{"formula": "4H-silicon carbide", "sg": "P6₃mc", "case": "complex formed by a S substitutional on C and a vanadium substitutional on Si, 4H polytype, charge +2, spin 1/2, on the quasi-cubic site of C and the quasi-cubic site of Si, about Cs symmetry, nucleus: V with 4 C at 1.88 to 2.33 Å, 1 S at 2.38 Å and 1 Si at 2.61 Å, part of the defect and with the most spin", "xc": "r2SCAN on HSE06 geometries", "remark": "transition-metal guests' couplings missed their lab check; the orbital term is left out, and may be large", "A_iso(⁵¹V) [MHz]": -61.6, "b(⁵¹V) (A∥ = a + 2b) [MHz]": -78.0}